Calculated properties

r2SCAN + SOC predicts that Pd₂Ni₃V (space group Cmmm, #65) has a magnetic anisotropy constant of 0.011 MJ/m³ and a magnetic anisotropy energy of 0.0049 meV per magnetic atom.